DFT results

[r2SCAN meta-GGA] InAs (space group F-43m), in shear on (110) along [001], other stresses relaxed: length of the most stretched In–As bond at 0% shear strain = 2.646 Å, length of the most stretched In–As bond at 1.4% shear strain = 2.652 Å, length of the most stretched In–As bond at 3.5% shear strain = 2.662 Å, length of the most stretched In–As bond at 7% shear strain = 2.680 Å, length of the most stretched In–As bond at 10.5% shear strain = 2.700 Å, length of the most stretched In–As bond at 14% shear strain = 2.723 Å